Calculated properties

| formula | space group | system | method | variation of reflectance R with polarisation at 555 nm [points] |
|---|---|---|---|---|
| Mg₁₅Ti₂O₁₄NF₄ | P2/m | - | r²SCAN | 15 |
| Ca₃Zr₄TaN₈ | R3̄m | - | r²SCAN | 2 |
| Sr₂AlRhO₆ | P6₃/mmc | - | r²SCAN | 0 |
| Ag₂WMoO₆ | Fm3̄m | - | r²SCAN | 0 |
| Ca₃Sc₂S₅ | C2/m | - | r²SCAN | 7 |
| Mg₂CoH₆ | P4₂/mnm | - | r²SCAN | 7 |
| Li4MgHf15N20 | P4/m | - | r²SCAN | 0 |
| Cu₅S₂Cl₃ | P3m1 | - | r²SCAN | 1 |
| Cu₂SCl | R3m | - | r²SCAN | 8 |
| CaHfZrN₃ | P3m1 | - | r²SCAN | 0 |
| Mg3TiO3N | P4/mmm | - | r²SCAN | 8 |
| Ba8Pb2Sn3Sb3O24 | Pm-3m | wavelength: 555, thickness: 200 | r²SCAN | 0 |
| Ge₄Mo₃N₉ | P6₃/mmc | - | r²SCAN | 12 |
| MgTi₃N₄ | Pm3̄m | - | r²SCAN | 0 |
| Nd₄TaN₅ | C2/m | - | r²SCAN | 8 |
| Al₅SiAs₄ | I4̄ | - | r²SCAN | 0 |